According to r2SCAN meta-GGA, Cs2 F5 Sb1 (Cmcm, orthorhombic) has a mean atoms-in-molecules (AIM) charge on Cs of 0.93 e, a mean atoms-in-molecules (AIM) charge on Sb of 2.17 e and a mean atoms-in-molecules (AIM) charge on F of -0.80 e.

According to r2SCAN meta-GGA, Ti2CoIrAs2 (Pm) has a mean atoms-in-molecules (AIM) charge on Ti of 1.47 e, a mean atoms-in-molecules (AIM) charge on Co of -0.62 e, a mean atoms-in-molecules (AIM) charge on Ir of -1.22 e and a mean atoms-in-molecules (AIM) charge on As of -0.55 e.

At the r2SCAN meta-GGA level, F6 K1 Pt1 Tl1 (P$\bar{3}$1c, trigonal) shows a mean atoms-in-molecules (AIM) charge on K of 0.92 e, a mean atoms-in-molecules (AIM) charge on Tl of 0.93 e, a mean atoms-in-molecules (AIM) charge on Pt of 2.01 e and a mean atoms-in-molecules (AIM) charge on F of -0.64 e.

According to r2SCAN+rVV10, Sr8PtN4 (R-3m) has a mean atoms-in-molecules (AIM) charge on Sr of 1.22 e, a mean atoms-in-molecules (AIM) charge on Pt of -1.91 e and a mean atoms-in-molecules (AIM) charge on N of -1.97 e.

At the r2SCAN+U level, MgCo4O8 (R3m) shows a mean atoms-in-molecules (AIM) charge on Mg of 1.75 e, a mean atoms-in-molecules (AIM) charge on Co of 1.60 e and a mean atoms-in-molecules (AIM) charge on O of -1.02 e.

According to r2SCAN meta-GGA, Mg1 Nb1 Pt6 (P4/mmm, tetragonal) has a mean atoms-in-molecules (AIM) charge on Mg of 1.65 e, a mean atoms-in-molecules (AIM) charge on Nb of 1.76 e and a mean atoms-in-molecules (AIM) charge on Pt of -0.57 e.

According to r2SCAN meta-GGA, O3 Y1 Zr1 (C2, monoclinic) has a mean atoms-in-molecules (AIM) charge on Y of 2.13 e, a mean atoms-in-molecules (AIM) charge on Zr of 2.16 e and a mean atoms-in-molecules (AIM) charge on O of -1.43 e.

At the r2SCAN meta-GGA level, Al3 Ir1 Sc4 (Pmmm, orthorhombic) shows a mean atoms-in-molecules (AIM) charge on Sc of 1.40 e, a mean atoms-in-molecules (AIM) charge on Ir of -2.48 e and a mean atoms-in-molecules (AIM) charge on Al of -1.04 e.

At the r2SCAN meta-GGA level, Ru1 Ta1 Ti4 (C2/m, monoclinic) shows a mean atoms-in-molecules (AIM) charge on Ti of 0.86 e, a mean atoms-in-molecules (AIM) charge on Ta of -0.95 e and a mean atoms-in-molecules (AIM) charge on Ru of -2.48 e.

According to r2SCAN meta-GGA, Au2 Ca3 In9 (Immm, orthorhombic) has a mean atoms-in-molecules (AIM) charge on Ca of 1.38 e, a mean atoms-in-molecules (AIM) charge on Au of -1.04 e and a mean atoms-in-molecules (AIM) charge on In of -0.23 e.

At the r2SCAN meta-GGA level, AuF3 (R-3c) shows a mean atoms-in-molecules (AIM) charge on Au of 1.68 e and a mean atoms-in-molecules (AIM) charge on F of -0.56 e.

At the r2SCAN meta-GGA level, Pd4 Sb4 Ti2 Zr1 (I$\bar{4}$2m, tetragonal) shows a mean atoms-in-molecules (AIM) charge on Zr of 1.69 e, a mean atoms-in-molecules (AIM) charge on Ti of 1.49 e, a mean atoms-in-molecules (AIM) charge on Pd of -1.00 e and a mean atoms-in-molecules (AIM) charge on Sb of -0.16 e.